LuAu2 (I4/mmm): calculated and measured properties

Lattice constant a
- calculated, DFT-LDA: 3.578 Å
- calculated, r2SCAN meta-GGA: 3.653 Å
- calculated, GGA-PBE: 3.687 Å
- calculated, vdW-DF3-opt2: 3.646 Å
- calculated, MS2: 3.616 Å
- calculated, optB88-vdW: 3.677 Å
- calculated, LAK: 3.718 Å
- calculated, GGA-PBEsol: 3.618 Å
- calculated, PBE0: 3.657 Å
- calculated, PBE+D3: 3.627 Å
- calculated, HSE06 hybrid DFT: 3.66 Å
- calculated, r2SCAN+D4: 3.637 Å
- calculated, HSEsol: 3.616 Å
- calculated, RPBE: 3.725 Å
- experiment: 3.623 Å (MoSi2 type)

Lattice constant c
- calculated, PBE0: 8.989 Å
- calculated, HSE06+D3: 8.853 Å
- calculated, vdW-DF2: 9.231 Å
- calculated, DFT-LDA: 8.753 Å
- calculated, r2SCANh: 8.938 Å
- calculated, GGA-PBE: 8.982 Å
- calculated, GGA-PBEsol: 8.843 Å
- calculated, HSEsol: 8.881 Å
- calculated, rVV10: 9.071 Å
- calculated, BEEF-vdW: 9.09 Å
- calculated, HSE06 hybrid DFT: 8.948 Å
- calculated, SCAN: 8.814 Å
- calculated, B3LYP: 9.082 Å
- calculated, r2SCAN meta-GGA: 8.914 Å
- experiment: 8.875 Å (MoSi2 type)